Calculations on the (010) orthorhombic MnRh₆Al₅ surface (Cmmm, orthorhombic) (12.6 Å film) with r²SCAN yield a surface energy σ of 2.2 J/m².

Calculations on a neutral vacant Ga site in tetragonal BaGaAl (P4/nmm, tetragonal) (24-atom cell, from the pure elements) with OFR2 (remark: doubtful: it includes the strain energy of another functional's geometry) yield a formation energy E_f of 2.1 eV.

With r²SCAN, we obtain for the (0001) hexagonal Ru₄Rh₃ surface (P6₃/m, hexagonal) (8.5 Å film) a density of states within about 0.2 eV of the Fermi energy of 1.290 states/eV per atom.

Calculations on a neutral Cu antisite on the Hf site (8-fold site) in tetragonal Hf₅Cu₃ (P4/mmm, tetragonal) (32-atom cell, Hf-rich) with r²SCAN yield a formation energy E_f of 0.9 eV.

With r²SCAN, we obtain for neutral H at an interstitial site in tetragonal Sr₂SnSb₂ (P4/mbm, tetragonal) (30-atom cell) a density of states within about 0.4 eV of the Fermi energy of 0.473 states/eV per atom.

Calculations on Ge-site Sb (site 1 of 3) in orthorhombic La₂Pt₃HfGe₄ (C222, orthorhombic) (1 in 12) with r2SCAN+SOC (remark: doubtful: it includes the strain energy of another functional's geometry) yield an energy of substitution of 0.6 eV.

Calculations on the (010) orthorhombic TaCo surface (Cmcm, orthorhombic) (8.3 Å film) with GGA-PBEsol yield a calculated Eg of 0.0 eV.

With r2SCAN+SOC, we obtain for Ni substituting for Au in Y2IrAuC (P4/mmm) (25% Ni) a density of states within about 0.4 eV of the Fermi energy of 0.371 states/eV per atom.

Calculations on Se-site Sb (site 3 of 3) in monoclinic K₂TeSe₃ (P2₁/c, monoclinic) (1 in 12) with HSE (remark: doubtful: the k-mesh, or the interpolation on it, may be too coarse) yield a calculated E_gap (HOMO-LUMO) of 0.070 eV.

With HSE, we obtain for monoclinic CaPb₄Te₂Se₃ (Cm, monoclinic) an enthalpy of formation of -0.8 eV atom⁻¹.

With r²SCAN, we obtain for monoclinic CoCuAl (P2₁/m, monoclinic) an enthalpy of formation of -0.2 eV atom⁻¹.

With DFT-LDA, we obtain for Pt substituting for Au in Sc3NiAu2 (P4/mmm) (1 in 8) a density of states within about 0.4 eV of the Fermi energy of 0.809 states/eV per atom.

Calculations on orthorhombic Sc₄Li₂Al₃Ga (Amm2, orthorhombic) with PET-OMAD-S (machine-learned potential) yield a bulk modulus K of 57 GPa.

With GGA-PBEsol, we obtain for Ti substituting for Zr (next to 4 Mg and 8 Zr) in MgZr4Zn (P4/mmm) (1 in 16) a cell length a of 3.011 Å, a unit cell dimension c of 13.63 Å, a ⟨d⟩ from the doped site to its 12 NNs of 3.124 Å and a volumetric strain based on volume per atom of -1.029 %.

With PET-MAD-S 1.6 (machine-learned potential), we obtain for a neutral vacant Pt site in hexagonal Hf₃Ti₂Pt₃ (P6₃/mcm, hexagonal) (32-atom cell, from the pure elements) a formation energy E_f of 4.3 eV.

With r²SCAN, we obtain for tetragonal NiCu (I4₁/amd, tetragonal) an enthalpy of formation of 0.1 eV atom⁻¹.

With HSE, we obtain for the (101̄0) trigonal Y₃Sb₂S surface (P3̄m1, trigonal) (7.2 Å film) a calculated Eg of 0.0 eV.

With HSE, we obtain for Ba-site Rb in tetragonal BaAl₂Te₄ (P4/nbm, tetragonal) (1 in 4) a calculated maximum bandgap in the neighbourhood of the Fermi energy of 2.329 eV and a calculated E_gap (HOMO-LUMO) of 0.000 eV.

With MACE-MPA-0 (machine-learned potential), we obtain for TaNbMnRu3 (I4/mmm) an enthalpy of formation of -0.2 eV atom⁻¹.

Calculations on the (010) orthorhombic Pd₃Te₂ surface (Ibam, orthorhombic) (21.9 Å film) with PET-OMat-S (machine-learned potential) yield a surface energy σ of 0.3 J/m².

With HSE, we obtain for the (11-20) surface of MnPtGe (P-6m2) (8.5 Å film) (remark: doubtful: it includes the strain energy of another functional's geometry) a surface energy σ of 1.2 J/m².

With r²SCAN, we obtain for monoclinic In₅AlAs₃PSb₂ (Pm, monoclinic) a volume of 29 Å3/atom.

With r2SCANh, we obtain for a neutral vacant Al site (site 3 of 4) in trigonal In₂Al₄N₃P₃ (P3m1, trigonal) (48-atom cell) a calculated E_gap (HOMO-LUMO) of 0.000 eV.

Calculations on the (100) monoclinic RbAgInCl₆ surface (C2, monoclinic) (13.8 Å film) with GGA-PBEsol yield a surface energy σ of 0.1 J/m².

Calculations on Sn-site Mn in ilmenite zinc tin trioxide (1 in 8) with vdW-DF-C09 (remark: doubtful: it includes the strain energy of another functional's geometry) yield an energy of substitution of -0.5 eV.

Calculations on the (010) surface of Cs2GeSeTe (P21/m) (4.4 Å film) with HSE yield a conduction band minimum below the vacuum level of 1.5 eV.

Calculations on a neutral As vacancy (site 2 of 5) in InGaAl3As5 (Cm) (30-atom cell, from the pure elements) with PET-OMat-S (machine-learned potential) yield a formation energy E_f of 3.5 eV.

Calculations on the (001) orthorhombic Ta₂WGe₆ surface (C222, orthorhombic) (20.1 Å film) with SCAN+rVV10 yield a workfunction of 4.4 eV.

Calculations on a neutral vacancy in hexagonal carbon (C) (P6/mmm, hexagonal) (72-atom cell) with HSE12s (remark: doubtful) yield a total magnetic moment per cell of 0.500 μ_B and a maximum atom-resolved spin moment of 0.036 μ_B.

With DFT-LDA, we obtain for V3GaN (Cmcm) (remark: doubtful: it includes the strain energy of another functional's geometry) an enthalpy of formation of -1.0 eV atom⁻¹.

With GGA-PBEsol, we obtain for the (101) tetragonal Co₅Ga₄Ge surface (P4/mmm, tetragonal) (11.1 Å film) a nearest-neighbor distance averaged over all atoms of 2.399 Å, a z_max − z_min of the slab's atomic positions of 10.46 Å and a shortest interatomic distance of 2.344 Å.

Calculations on the (101) tetragonal Zr₄Ag surface (I4/mmm, tetragonal) (9.4 Å film) with HISS yield a calculated Eg of 0.0 eV.